Simulation summary

Q: What does r²SCAN+U+rVV10 give for the (100) FeNF<sub>2</sub> surface [C2/m, monoclinic] (2 F termination above 2 Fe, from the bulk band edges)?
A: The ionization energy is 6.37 eV.

Q: What does r²SCAN+rVV10 with HSE06 band edges give for C incorporated on the Sb sublattice in TiBa<sub>4</sub>Sb<sub>4</sub> [P4<sub>2</sub>/nmc, tetragonal]?
A: The unpaired electron number in the q = +1 state is 0.00, the unpaired electron number in the q = 0 state is 1 and the unpaired electron number in the q = -1 state is 0.00.

Q: What does r²SCAN with HSE06 band edges give for Zr on Y's site in Sr2YSbO6 [P21/c] (in the growth that favours it most) (remark: further charges may be stable)?
A: The formation energy (charge +1, Fermi level at VBM) is -3.13 eV.

Q: What does DFT (r2SCAN) give for the (10-14) surface of Dy2AuAl6Si4 [R-3m] (ending in Si over DyAl2)?
A: The isotropic surface stress f (tensile positive) is 1.4 N/m.

Q: What does DFT (r2SCAN) give for the Mg–Y exchange defect in β-Mg<sub>24</sub>Y<sub>5</sub> (charge: 0)?
A: The defect formation energy E<sub>form</sub> of a closely spaced antisite pair is 0.31 eV.

Task: estimate the r²SCAN with HSE06 band edges result for an O-site vacancy in Bi<sub>5</sub>O<sub>7</sub>(NO<sub>3</sub>) (pentabismuth heptaoxide nitrate) [P2<sub>1</sub>/c, monoclinic] (position 4e, fractional coordinates 0.48, 0.74, 0.72, with the crystal's decomposition phases as atomic reservoirs) (remark: further charges may be stable).
Answer: formation energy (charge +2, Fermi level at VBM) -1.62 eV, formation energy (charge +1, Fermi level at VBM) 0.87 eV and formation energy (charge 0, Fermi level at VBM) 3.33 eV

Q: What does DFT (r2SCAN) give for the (011) surface of Sc5As4Se [Immm] (ending in Se over Sc and, on the other side, ending in Sc over As, Sc, As, Sc, As, Sc and As)?
A: The average surface formation energy is 1.08 J m⁻² and the average of the principal surface stresses (mean of both faces, tension positive) is 0.8 N/m.

Task: estimate the r²SCAN+rVV10 result for the (001) HgCs<sub>3</sub>Br<sub>5</sub> surface [Pnma, orthorhombic] (Br termination above Br and 2 Cs).
Answer: position of filled surface states above the valence band edge 0.39 eV and isotropic surface stress f (tensile positive) -0.1 N/m

Q: What does r²SCAN+rVV10 give for CaEuI4 [P2/m]?
A: The area-normalized exfoliation energy is 10.1 meV/Å^2, the exfoliation energy E<sub>exf</sub> is 61 meV atom⁻¹, the single-layer ionization energy (IE) is 4.23 eV and the electron affinity (EA) of a single layer is 2.98 eV.

Task: estimate the r²SCAN+rVV10 result for the (010) surface of C2H4LiO5P [P21/c] (ending in H over Li, from the bulk band edges).
Answer: ionization energy 7.18 eV

Task: estimate the DFT (r2SCAN) result for the (001) RhFeLaGe<sub>2</sub> surface [I-4m2, tetragonal] (Ge termination above FeRh and, on the other side, La termination above Ge).
Answer: average surface formation energy 1.29 J m⁻² and average of the principal surface stresses (mean of both faces, tension positive) -0.3 N/m

Q: What does hybrid DFT (HSE06) give for the (331) half-Heusler IrHfSb surface (Sb termination above Ir, from the bulk band edges)?
A: The electron affinity is 2.93 eV.

Q: What does PBE0 give for Ta incorporated on the Hf sublattice paired with La incorporated on the Zr sublattice in HfZrO<sub>4</sub> (hafnium zirconate) [Pc, monoclinic] (ordered mixed crystal)?
A: The binding energy of the complex ((La<sub>Zr</sub>-Ta<sub>Hf</sub>) (q = +1) from La<sub>Zr</sub> (q = 0) + Ta<sub>Hf</sub> (q = +1), positive = bound) is 0.17 eV, the binding energy of the complex ((La<sub>Zr</sub>-Ta<sub>Hf</sub>) (q = 0) from La<sub>Zr</sub> (q = -1) + Ta<sub>Hf</sub> (q = +1), positive = bound) is 0.32 eV and the binding energy of the complex ((La<sub>Zr</sub>-Ta<sub>Hf</sub>) (q = -1) from La<sub>Zr</sub> (q = -1) + Ta<sub>Hf</sub> (q = 0), positive = bound) is 0.18 eV.

Q: What does DD-RSH-CAM give for an O-site vacancy in calcite-type scandium orthoborate [R-3c, rhombohedral] (remark: further charges may be stable)?
A: The trap level E<sub>t</sub> − E<sub>v</sub> (-/2-) is 7.67 eV and the trap depth E<sub>c</sub> − E<sub>t</sub> (-/2-) is 0.72 eV.

Task: estimate the r²SCAN+U result for the (110) surface of RbFeP2O7 [P21/c] (ending in O over half a plane of Rb2O2 and Rb).
Answer: position of filled surface states above the valence band edge 0.53 eV, bulk CBM minus lowest unoccupied surface-state energy 0.11 eV and isotropic surface stress f (tensile positive) 0.9 N/m

Task: estimate the hybrid DFT (HSE06) result for an O interstitial paired with N incorporated on the C sublattice in 4H-carborundum.
Answer: binding energy of the complex ((N<sub>C</sub>-O<sub>i</sub>) (q = +1) from N<sub>C</sub> (q = +1) + O<sub>i</sub> (q = 0), positive = bound) 0.38 eV and binding energy of the complex ((N<sub>C</sub>-O<sub>i</sub>) (q = -1) from N<sub>C</sub> (q = +1) + O<sub>i</sub> (q = -2), positive = bound) 1.58 eV